Simulation summary

- α-cristobalite SiO2(101) slab with 4.9 single Si–OH groups per square nanometer of surface, reaction O-ZnCl* + H2O → O-Zn(OH)* + HCl (co-reactant's ligand exchange; following O-H* + ZnCl2 → O-ZnCl* + HCl; the grafted Zn is bonded to one O and one OH of the surface), A_cell = 1.63 nm²: r2SCAN+rVV10 Zn-O distance at the transition state (a bond that the reaction forms) 1.84 Å, H-O distance at the transition state (a bond that the reaction forms) 1.15 Å, H-Cl distance at the transition state (a bond that the reaction forms) 1.50 Å, O-H distance at the transition state (a bond that the reaction breaks, shorter of two) 1.26 Å, O-H distance at the transition state (a bond that the reaction breaks, longer of two) 1.26 Å, Zn-Cl distance at the transition state (a bond that the reaction breaks) 3.66 Å